DFT-PBEsol run on BaUTe4 in C2/m finished: mean density of states in a window of roughly ±0.4 eV centred on EF = 1.190 states/eV per atom, spin polarisation of the electronic states near the Fermi level = 86.55 %
vdW-DF2 run on Au5Zn2 in C2/c, (001) surface, 3.7 Å film finished: mean density of states in a window of roughly ±0.2 eV centred on EF = 0.270 states/eV per atom
DFT-r2SCAN run on CaCu4In in F-43m, neutral vacancy on the In sublattice, periodic cell with 24 atoms finished: average displacement of first-nearest-neighbor atoms away from the defect site = 0.015 Å, max. displacement of host atoms = 0.263 Å
DFT-HSE06 run on ZnGePAs in Cc finished: computed minimum direct energy gap = 1.627 eV
DFT-PBEsol run on Sc2ZrAl6(10-10) in P6/mmm, 19.9-Å-thick slab finished: work function Φ = 4.33 eV
DFT-r2SCAN run on Mg2NiO3 in P-3m1, (11-20) surface, 6.0 Å film finished: magnetic moment = 0.33 μB per atom
r²SCAN+D4 run on Mg2GaHg5Te8 in P1, near configuration (remark: doubtful) finished: total spin moment per cell = 0.500 μ_B, maximum site-projected spin moment = 0.067 μ_B
DFT-r2SCAN run on MnP-type FeAs in Pnma, (001) surface, 5.9 Å film (remark: not the ground state; doubtful: it includes the strain energy of another functional's geometry) finished: E_surf = 0.94 J m-2